First-principles data

* Mn4Ni5PdCu2 (I4mm, tetragonal): MACE-MPA-0 (machine-learned potential) compression modulus 153 GPa
* Sc2AsSe (P4/mmm, tetragonal), neutral Se antisite on the Sc site (SeSc) (next to 4 As and 2 Se), simulation box of 32 atoms: r²SCAN mean outward displacement of first-shell atoms from the defect site 0.002 Å, maximum host-atom displacement 0.188 Å
* YCuO3 (Pnma, orthorhombic), Ba substitutional on Y (BaY), 1 of 8 replaced: HSE (remark: doubtful: it includes the strain energy of another functional's geometry) ΔE_sub 6.01 eV
* Zn6SSe5 (Pmm2, orthorhombic): HSE calculated largest gap near EF 2.421 eV, calculated E_LUMO − E_HOMO 2.421 eV
* SrMg5 (P6/mmm, hexagonal), Ca substitutional on Sr (CaSr), 1 of 12 replaced: HSE ΔE_sub 0.19 eV
* LaAg3Al (I4mm): GGA-PBEsol calculated band-gap energy 0.00 eV
* Hf2STe3 (C2/m, monoclinic), atomically thin sheet, layer count 1: HSE06+D3(BJ) (remark: doubtful: it includes the strain energy of another functional's geometry) heat of formation -1.02 eV per atom
* (110) Ru5Pt4 surface (I4/mmm, tetragonal), film thickness 11.5 Å: optB88-vdW workfunction 5.16 eV